DFT results

## OH-terminated α-cristobalite SiO2(101) with 4.9 single Si-OH groups per nm², band of the O-H stretch of hydrogen-bonded OH bonded to Mo (one mode per cell) at the reacting site before the step O-MoCl3(OH)* + H2O → O-MoCl2(OH)2* + HCl (earlier: MoCl5 binds at O-H and loses Cl as HCl, then H2O replaces the grafted group's Cl with OH, releasing HCl), 1.6 nm² cell
PBEsol results
average interatomic distance in the bonds that stretch: 1.037 Å